First-principles data

Task: estimate the r2SCAN result for Ta (bcc) sigma-5 (310)[001] symmetric tilt boundary containing F (substituting for Ta 1.1 Å from the boundary plane, one solute atom per 1.04 nm²) (remark: this method missed its lab check; the solute relaxes over 1 Å off that site).
Answer: segregation energy from interstitial solution in bulk tantalum (negative when the solute is bound) -0.19 eV